DFT results

When the reaction NH* → H* + N* on Ru(0001) precovered with 5.9 NH per nm² (1.02 nm² cell) is calculated with RPBE//rev-vdW-DF2, the transition-state energy relative to the adsorbed reactant is 1.32 eV, the reverse reaction barrier with respect to separately adsorbed products is 1.42 eV and the difference in gas-referenced transition-state energy between the covered and clean surfaces (covered − clean) is 0.62 eV.

We ran r2SCAN+rVV10//rev-vdW-DF2 on dissociation of surface-bound cyclo[C(CH2CH3)(SiCl)CHCHCHCH] into cyclo[C(CH2CH3)(Si)CHCHCHCH]* and Cl* on CoSi2(111) terminated by Si (remark: the same calculation in rev-vdW-DF2 missed its lab check; the saddle has no imaginary mode on a rigid slab; a lower path, on which other bonds change too, may exist; the barrier may be too low, as DFT didn't follow the whole path) and found that its transition-state energy relative to the adsorbed reactant is 1.02 eV.

When the reaction BBB* → B2* + B* on Si-terminated tetragonal WSi2(112) is calculated with optB88-vdW//rev-vdW-DF2 (remark: the same calculation in rev-vdW-DF2 missed its lab check; the surface itself rearranges; a lower path, on which other bonds change too, may exist; only an estimate, as no saddle converged), the transition-state energy relative to the adsorbed reactant is 1.07 eV.

We ran RPBE//rev-vdW-DF2 on the reaction SiH3F* → SiH3* + F* on Ru/Si-terminated CsCl-type RuSi(110) (remark: it probably has a faster way to split) and found that its transition-state energy relative to the adsorbed reactant is 1.13 eV and its TS energy vs. gas-phase reactant is 0.10 eV.

When the reaction Al(C2H5)(Cp)* → Al(C2H5)* + (Cp)* on Al/Co-terminated CoAl(110) is calculated with RPBE//rev-vdW-DF2, the transition-state energy relative to the adsorbed reactant is 0.33 eV.

When the reaction AlH(acac)* → Al(acac)* + H* on Co(0001) (acac: acetylacetonate) is calculated with RPBE//rev-vdW-DF2 (remark: the top lies below the separated reactants or products), the transition-state energy relative to the adsorbed reactant is -0.03 eV.

We ran rev-vdW-DF2 on the reaction SiOC(CH3)(CHC(CH3)(O))* → acac* + Si* on Si-terminated PtSi(011) (axes b < a < c) (acac: acetylacetonate) (remark: this method missed its lab check; the barrier may be too low, as DFT didn't follow the whole path; a much lower path may exist) and found that its transition-state energy relative to the adsorbed reactant is 1.35 eV.

When the reaction SiCl2SiCl3* → SiCl3* + SiCl2* on Si-terminated tetragonal MoSi2(112) precovered with 7.3 N per nm² (1.24 nm² cell) is calculated with rev-vdW-DF2 (remark: this method missed its lab check on clean surfaces' barriers; the surface itself rearranges; the layer has a lower arrangement that the search missed; may include a further rebuilding of the surface; a lower path, on which other bonds change too, may exist), the transition-state energy relative to the adsorbed reactant is 1.42 eV.